YNi$_{4}$Ge$_{2}$ in P4$_{2}$/mnm, #136, H interstitial (H$_{i}$); r²SCAN; E$_{b}$ of one added H atom 0.11 eV; excess volume of the cell with one added H atom over the pristine cell 3.8 Å³; ΔM$_{tot}$ of the cell on adding one H atom 0.00 Bohr magnetons
YPd5Al2 in I4/mmm, interstitial H; r²SCAN; E$_{b}$ of one added H atom -0.24 eV; excess volume of the cell with one added H atom over the pristine cell 4.3 Å³; ΔM$_{tot}$ of the cell on adding one H atom 0.00 Bohr magnetons
ThPtIn in P$\bar{6}$2m, #189, H interstitial (H$_{i}$); r²SCAN; E$_{b}$ of one added H atom 0.15 eV; excess volume of the cell with one added H atom over the pristine cell 4.6 Å³; ΔM$_{tot}$ of the cell on adding one H atom 0.00 Bohr magnetons
C38-type manganese aluminum germanide, H interstitial (H$_{i}$); r²SCAN; E$_{b}$ of one added H atom -0.92 eV; excess volume of the cell with one added H atom over the pristine cell 7.7 Å³; ΔM$_{tot}$ of the cell on adding one H atom 1.25 Bohr magnetons
Heusler Rh$_{2}$MnGe, H interstitial (H$_{i}$); r²SCAN; E$_{b}$ of one added H atom -1.04 eV; excess volume of the cell with one added H atom over the pristine cell 4.0 Å³; ΔM$_{tot}$ of the cell on adding one H atom -2.16 Bohr magnetons
Sc$_{2}$ZrNi$_{2}$ in R$\bar{3}$, #148, H interstitial (H$_{i}$); r²SCAN; E$_{b}$ of one added H atom 1.05 eV; excess volume of the cell with one added H atom over the pristine cell 0.2 Å³; ΔM$_{tot}$ of the cell on adding one H atom 0.00 Bohr magnetons
NdYTe3 in Cmcm, interstitial H; r²SCAN (remark: 4f moments left out); E$_{b}$ of one added H atom -1.07 eV; excess volume of the cell with one added H atom over the pristine cell -4.4 Å³; ΔM$_{tot}$ of the cell on adding one H atom 0.00 Bohr magnetons
V$_{2}$MoB$_{6}$ in P6/mmm, #191, H interstitial (H$_{i}$); r²SCAN; E$_{b}$ of one added H atom -2.38 eV; excess volume of the cell with one added H atom over the pristine cell 2.6 Å³; ΔM$_{tot}$ of the cell on adding one H atom 0.00 Bohr magnetons
SmRh$_{2}$Si$_{2}$ in I4/mmm, #139, H interstitial (H$_{i}$); r²SCAN (remark: 4f moments left out); E$_{b}$ of one added H atom -0.48 eV; excess volume of the cell with one added H atom over the pristine cell 1.9 Å³; ΔM$_{tot}$ of the cell on adding one H atom 0.00 Bohr magnetons
YMgNi in P$\bar{6}$2m, #189, H interstitial (H$_{i}$); r²SCAN; E$_{b}$ of one added H atom 0.77 eV; excess volume of the cell with one added H atom over the pristine cell 2.4 Å³; ΔM$_{tot}$ of the cell on adding one H atom 0.00 Bohr magnetons
InNi4Tm in No. 216, H at an interstitial site (H_i); r²SCAN (remark: 4f moments left out); E$_{b}$ of one added H atom 0.18 eV; excess volume of the cell with one added H atom over the pristine cell 4.6 Å³; ΔM$_{tot}$ of the cell on adding one H atom 0.00 Bohr magnetons
Zr$_{7}$Pd$_{13}$ in C2/m, #12, H interstitial (H$_{i}$); r²SCAN; E$_{b}$ of one added H atom 0.39 eV; excess volume of the cell with one added H atom over the pristine cell 3.9 Å³; ΔM$_{tot}$ of the cell on adding one H atom 0.00 Bohr magnetons